Within r2SCAN+rVV10, tetragonal Rh4RbGe3 (space group P4/mmm) is found to have a formation energy of -0.43 eV atom⁻¹.
Within r2SCAN, tetragonal PaTh2P4 (space group I-42d) is found to have a formation energy of -1.51 eV atom⁻¹.
Within r2SCAN, tetragonal Pd8TaTi5 (space group P4/mmm) is found to have a formation energy of -0.55 eV atom⁻¹.
orthorhombic Cu2NaKTeS (space group Pmmn) was studied in r2SCANh, where its formation energy equals -0.76 eV atom⁻¹.
Within r2SCAN+rVV10, triclinic LaSr12Ba4AsS16 (space group P-1) is found to have a formation energy of -2.42 eV atom⁻¹.
paraguanajuatite (Bi2Se3) was studied in vdW-DF3-opt2, where its formation energy equals -0.38 eV atom⁻¹. Experimentally, Bi2Se3 (R-3m) has a formation enthalpy of -0.2906 eV/atom.
trigonal Au2Rh3Zr (space group P-3m1) was studied in r2SCAN, where its formation energy equals -0.47 eV atom⁻¹.
RhBi2 (space group P31m) was studied in PBEsol, where its formation energy equals -0.17 eV atom⁻¹.
tetragonal ZrAsP (space group P4/nmm) was studied in r2SCAN, where its formation energy equals -1.00 eV atom⁻¹.
Within r2SCAN+rVV10, trigonal Sr2BaNa4K2O6 (space group P-3m1) is found to have a formation energy of -1.94 eV atom⁻¹.
Within r2SCAN, tetragonal Bi2K4H (space group P4_2/mbc) is found to have a formation energy of -0.28 eV atom⁻¹.
Within r2SCAN, LaDy5Al6O18 (space group Pmc21) is found to have a formation energy of -3.65 eV atom⁻¹.
Within r2SCAN+rVV10, orthorhombic Zr3AlGeSiTe3 (space group Pmn2_1) is found to have a formation energy of -0.86 eV atom⁻¹.
Within r2SCAN+rVV10, triclinic Tl4SiCS6 (space group P-1) is found to have a formation energy of -0.40 eV atom⁻¹.
Within r2SCAN+rVV10, Bi12Hf9Te16 (space group P-3) is found to have a formation energy of -0.62 eV atom⁻¹.
Within r2SCAN, tetragonal Be3Cu2Ni4Si3 (space group I4/mmm) is found to have a formation energy of -0.35 eV atom⁻¹.
Within HSE06, monoclinic GaBeSiN3 (space group P2_1) is found to have a formation energy of -1.02 eV atom⁻¹.
tetragonal Zn2PI (space group I-42d) was studied in HSE06, where its formation energy equals -0.47 eV atom⁻¹.
Within r2SCAN+rVV10, W3TeS5 (space group Pm) is found to have a formation energy of -0.76 eV atom⁻¹.
Within r2SCAN, orthorhombic Ti6Mg4O4N5 (space group Cmmm) is found to have a formation energy of -2.22 eV atom⁻¹.
Within r2SCANh, rhombohedral Li12Ge2S5 (space group R-3m) is found to have a formation energy of -1.26 eV atom⁻¹.
Within PBEsol, rhombohedral Zr5CN4 (space group R-3m) is found to have a formation energy of -1.74 eV atom⁻¹.
Within r2SCAN+rVV10, monoclinic Na2AsSe2S (space group C2/m) is found to have a formation energy of -0.78 eV atom⁻¹.
Within r2SCAN+rVV10, monoclinic Mo2WTa2O14 (space group C2/m) is found to have a formation energy of -2.50 eV atom⁻¹.
cubic Cd3Pd2 (space group P4_132) was studied in r2SCAN+rVV10, where its formation energy equals -0.31 eV atom⁻¹.
Within r2SCAN, hexagonal NiZr2P2 (space group P6_3/mmc) is found to have a formation energy of -1.42 eV atom⁻¹.
CaGeAs (space group Cmcm) was studied in r2SCAN+rVV10, where its formation energy equals -0.76 eV atom⁻¹.
Within r2SCAN, Li2SrSn2Te4 (space group R-3m) is found to have a formation energy of -0.92 eV atom⁻¹.
monoclinic Ir2Sc5O12 (space group C2/m) was studied in PBE0, where its formation energy equals -2.62 eV atom⁻¹.
Within r2SCAN, hexagonal RuRe2C (space group P-6m2) is found to have a formation energy of -0.03 eV atom⁻¹.
orthorhombic Li4GeSiO6 (space group Pmn2_1) was studied in r2SCAN, where its formation energy equals -2.43 eV atom⁻¹.
Within r2SCAN+rVV10, triclinic Al8In10ZnSiP20 (space group P1) is found to have a formation energy of -0.49 eV atom⁻¹.